{"formula": "gas-phase ligand-exchange reaction RhCl3 + SiH3N(CH3)2 → Rh(N(CH3)2)Cl2 + SiH3Cl", "xc": "ωB97X-D3(BJ)", "remark": "a ground state's spin is unsure", "transition-state entropy at 298 K and 1 bar (relative to the separated reactants, singlet path) [J/(mol K)]": -208.2, "zero-point contribution to the transition-state enthalpy (relative to the separated reactants, singlet path) [kJ/mol]": 8.2}
{"formula": "metathesis reaction Ti(CH3)Cl3 + Zn(C2H5)2 → Ti(C2H5)(CH3)Cl2 + Zn(C2H5)Cl in the gas phase", "xc": "ωB97X-D3(BJ)", "transition-state entropy at 298 K and 1 bar (relative to the separated reactants, singlet path) [J/(mol K)]": -199.1, "zero-point contribution to the transition-state enthalpy (relative to the separated reactants, singlet path) [kJ/mol]": 4.9}
{"formula": "gas-phase ligand exchange CoCp2 + Al(CH3)3 → Co(CH3)Cp + Al(CH3)2Cp", "xc": "ωB97X-D3(BJ) (ωB97X-V for some structures)", "remark": "spin-contaminated", "transition-state entropy at 298 K and 1 bar (relative to the separated reactants, doublet path, step 2 of 2) [J/(mol K)]": -196.3, "zero-point contribution to the transition-state enthalpy (relative to the separated reactants, doublet path, step 2 of 2) [kJ/mol]": 9.8}
{"formula": "gas-phase ligand metathesis Mo(N(CH3)2)4 + Si2H6 → MoH(N(CH3)2)3 + CH3N(CH3)SiH2SiH3", "xc": "ωB97X-D3(BJ) (ωB97X-V for some structures)", "transition-state entropy at 298 K and 1 bar (relative to the separated reactants, triplet path, step 2 of 2) [J/(mol K)]": -176.7, "zero-point contribution to the transition-state enthalpy (relative to the separated reactants, triplet path, step 2 of 2) [kJ/mol]": 7.9}
{"formula": "gas-phase ligand exchange Mo(CH2CHCH2)Cp(CO)2 + AlI3 → MoCpI(CO)2 + Al(CH2CHCH2)I2", "xc": "ωB97X-D3(BJ)", "transition-state entropy at 298 K and 1 bar (relative to the separated reactants, singlet path, step 1 of 2) [J/(mol K)]": -194.4, "zero-point contribution to the transition-state enthalpy (relative to the separated reactants, singlet path, step 1 of 2) [kJ/mol]": 1.4}
{"formula": "metathesis reaction IrCl(CO)3 + SiH2Cl2 → IrH(CO)3 + SiHCl3 in the gas phase", "xc": "ωB97X-D3(BJ)", "transition-state entropy at 298 K and 1 bar (relative to the separated reactants, singlet path, step 2 of 2) [J/(mol K)]": -182.3, "zero-point contribution to the transition-state enthalpy (relative to the separated reactants, singlet path, step 2 of 2) [kJ/mol]": 2.1}
{"formula": "gas-phase protolysis WHCp2F + HF → WCp2F2 + H2", "xc": "ωB97X-D3(BJ)", "transition-state entropy at 298 K and 1 bar (relative to the separated reactants, singlet path) [J/(mol K)]": -152.1, "zero-point contribution to the transition-state enthalpy (relative to the separated reactants, singlet path) [kJ/mol]": 5.0}
{"formula": "gas-phase reaction Hf(CH3)2Cp2 + Si(OH)3(Si(OH)3) → Hf(Si(OH)3)(CH3)Cp2 + Si(OH)3(CH3)", "case": "second reactant: a molecular model of an oxygen vacancy, which is an Si-Si bond; surface modeled: silica", "xc": "ωB97X-D3(BJ)", "remark": "another of the model's groups binds in the highest saddle, which may lie too low", "transition-state entropy at 298 K and 1 bar (relative to the separated reactants, singlet path, step 2 of 2) [J/(mol K)]": -239.5, "zero-point contribution to the transition-state enthalpy (relative to the separated reactants, singlet path, step 2 of 2) [kJ/mol]": 16.9}
{"formula": "metathesis reaction ReF6 + AlH3 → ReHF5 + AlH2F in the gas phase", "xc": "ωB97X-D3(BJ)", "transition-state entropy at 298 K and 1 bar (relative to the separated reactants, doublet path, step 2 of 2) [J/(mol K)]": -143.0, "zero-point contribution to the transition-state enthalpy (relative to the separated reactants, doublet path, step 2 of 2) [kJ/mol]": 17.1}
{"formula": "gas-phase ligand exchange Ti(N(CH3)2)3Cp + Zn(C2H5)2 → Ti(N(CH3)2)2(C2H5)Cp + Zn(N(CH3)2)(C2H5)", "xc": "ωB97X-D3(BJ)", "transition-state entropy at 298 K and 1 bar (relative to the separated reactants, singlet path) [J/(mol K)]": -230.3, "zero-point contribution to the transition-state enthalpy (relative to the separated reactants, singlet path) [kJ/mol]": 5.3}
{"formula": "metathesis reaction ZrF4 + SiH2Cl2 → ZrHF3 + SiHCl2F in the gas phase", "xc": "ωB97X-D3(BJ)", "transition-state entropy at 298 K and 1 bar (relative to the separated reactants, singlet path, step 1 of 2) [J/(mol K)]": -166.5, "zero-point contribution to the transition-state enthalpy (relative to the separated reactants, singlet path, step 1 of 2) [kJ/mol]": 4.7}
{"formula": "gas-phase protolysis Ru(CH2CHCH2)2(cod) + HI → Ru(CH2CHCH2)(cod)I + CH3CHCH2", "case": "cod: 1,5-cyclooctadiene", "xc": "ωB97X-D3(BJ)", "transition-state entropy at 298 K and 1 bar (relative to the separated reactants, singlet path, step 2 of 2) [J/(mol K)]": -131.0, "zero-point contribution to the transition-state enthalpy (relative to the separated reactants, singlet path, step 2 of 2) [kJ/mol]": 14.1}